Computed values

Ca on Hf's site next to Ti on Hf's site in monoclinic HfO2 (P21/c) (charge -1, spin 1/2, about C1 symmetry, nucleus: O with 1 Ti at 1.87 Å, 1 Hf at 2.12 Å and 1 Ca at 2.53 Å, 2.16 Å from the atom with the most spin) was studied in r2SCAN on HSE06 geometries (remark: this charge is never the stable one; in a test radical the isotropic part was over 25% off the all-electron value), where its a_iso(¹⁷O) equals -68.0 MHz and its anisotropic ¹⁷O hyperfine coupling constant b (A∥ = a + 2b) equals -61.7 MHz.
A F–F defect pair (F_i–F_O) in baddeleyite (zirconium(IV) oxide) (charge +1, spin 1/2, on the O site with 3 Zr at a mean 2.09 Å, about C1 symmetry, nucleus: F with 3 Zr at 2.23 to 2.25 Å, 1 F at 2.24 Å and 3 O at 2.44 to 2.54 Å, part of the defect, 3.53 Å from the atom with the most spin) was studied in HSE06 hybrid DFT (remark: in a test radical the isotropic part was over 25% off the all-electron value), where its ¹⁹F isotropic hfc constant equals -2.08 MHz and its ¹⁹F dipolar hyperfine coupling T (A∥ = A_iso + 2T) equals 1.95 MHz.
Within r2SCAN with semicore states, a Ga atom (bonded to 4 O at 1.81 to 1.88 Å) in In-Ga-Zn oxide (amorphous, 1:4:1 metal atomic ratio) (pristine, quenched model 3) (remark: such values missed their lab check; a learned potential made the glass; the sign means little, as η is near 1) is found to have a nuclear quadrupole coupling constant C_Q of ⁷¹Ga of 17.1 MHz.
Within r2SCAN with a full core hole, an O atom (neighbours Ga at 1.85 Å (which has 4 O), Ga at 1.87 Å (4 O), Ga at 2.03 Å (4 O); 2.97 Å from the defect) at an O vacancy (charge +2; the missing O was bonded to 3 Ga and 1 Zn; nearest metals Ga at 1.9 Å, Zn at 2.4 Å, Ga at 2.4 Å, Ga at 2.5 Å and Ga at 3.2 Å) in a-GaZnO (Ga:Zn = 5:1) (remark: such values missed their lab check; a learned potential made the glass) is found to have a shift in the O K-edge absorption threshold with respect to the same atom without the defect of 0.55 eV and an O K-edge absorption centroid shift relative to the same atom without the defect of 0.67 eV.
Within r2SCAN+rVV10//rev-vdW-DF2, the reaction Rh(hfac)(CO)2* → Rh(CF3C(O)CC(CF3)O)(CO)2* + H* on Rh(111) precovered with 5.7 CO per nm² (1.57 nm² cell, hfac: hexafluoroacetylacetonate) (remark: the same calculation in rev-vdW-DF2 missed its lab check on clean surfaces' barriers; the barrier may be too high, as the path starts above the reactants' lowest state; the slab's lower magnetic state isn't used) is found to have an activation barrier relative to the adsorbed reactant of 1.49 eV, an E_TS relative to the gas-phase reactant of -2.02 eV and a change in transition-state energy from the clean surface, with both energies relative to the gas of 0.75 eV.
Within DFT (PBEsol), Ni segregant at the O-terminated Cu(111)/SiO2(0001) coincidence interface (SiO2 as α-quartz) (A = 0.66 nm² per solute, coincidence lattice of 4:1 surface meshes, azimuthal rotation 0°, SiO2 strained by 2.8% and 2.8%) (remark: the same calculation in r2SCAN missed its lab check; an idealized interface, with no sites tried inside the SiO2; the conductor would break within itself first; the bare oxygen-rich face may have a lower form) is found to have a change in Griffith work of interfacial separation per solute atom (Rice-Wang, negative if embrittling), solute on the copper fracture surface of -0.06 eV.
Ti-site Au in amorphous Ti35Al15N50 (averaged over sites) was studied in r2SCAN meta-GGA (remark: not checked against measurements; a learned potential made the glass), where its energy of substitution with Au and Ti chemical potentials taken from the bulk elements equals 3.91 eV.
Within non-spin-polarized r2SCAN+rVV10//rev-vdW-DF2 in VASP, the reaction CH2C(CH2)NH* → CH2C(CH2)N* + H* on η2-CuAl(001) (remark: the same calculation in rev-vdW-DF2 missed its lab check; these minima needn't be the lowest) is found to have a forward reaction barrier relative to the local minimum directly before the TS of 1.820 eV and an activation energy for the back reaction from the local minimum just after the saddle point of 0.844 eV.
Within binary-encounter-Bethe (BEB) theory on G0W0 levels//ωB97X-D3(BJ), gaseous GeH2(PH3) (name: dihydrido(phosphine)germanium) (remark: not checked against measurements) is found to have an electron-impact TICS at 10 eV of 0.608 Å², an electron-impact TICS at 12 eV of 1.56 Å², an electron-impact TICS at 15 eV of 3.20 Å², an electron-impact TICS at 20 eV of 5.85 Å², an electron-impact TICS at 30 eV of 8.93 Å² and an electron-impact TICS at 50 eV of 10.5 Å².
Within harmonic transition-state theory on r2SCAN+rVV10//rev-vdW-DF2, the reaction SiH2I2* → SiHI2* + H* on Si-terminated Mo3Si(110) precovered with 5.9 I per nm² (1.35 nm² cell) (remark: the same calculation in rev-vdW-DF2 missed its lab check on clean surfaces' barriers; the layer rearranges into a higher form than its reference, and a lower one may exist; any barrier to entering the layer is left out) is found to have a decadic logarithm of the reactive sticking coefficient at 300 °C in the absence of blocking by the layer of -10.9.
Sn incorporated on the Mg sublattice (Sn_Mg) in cubic MgZn3Se4 (P-43m, cubic) (alloy with ordered site occupancies) was studied in r2SCAN with HSE06 band edges, where its ZPL energy for hole capture by the +1 charge state equals 1.32 eV, its E_rel (h⁺ capture at q = +1) equals 0.47 eV, its average phonon energy for hole capture in charge state +1 equals 21 meV, its lower bound on the HR factor for hole capture at charge +1 equals 22.6, its classical activation energy for non-radiative capture of a hole by the defect with charge +1 equals 0.38 eV and its luminescence band width at 300 K for capture of a hole by the defect with charge +1 equals 0.38 eV.
Within ωB97X-D3(BJ), the pre-reactive complex in the gas-phase reaction of ScBr3 with CH3C(O)OH forming Sc(CH3C(O)O)Br2 and HBr (in the singlet electronic state) is found to have a Sc–Br distance (bond broken in the reaction) of 2.50 Å, a Sc-Br Mayer bond order (bond broken by the reaction) of 0.85, a H–O distance (bond broken in the reaction) of 1.00 Å, a H-O Mayer bond order (bond broken by the reaction) of 0.86, a Sc–O distance (bond formed in the reaction) of 2.08 Å and a Sc-O Mayer bond order (bond formed by the reaction) of 0.39.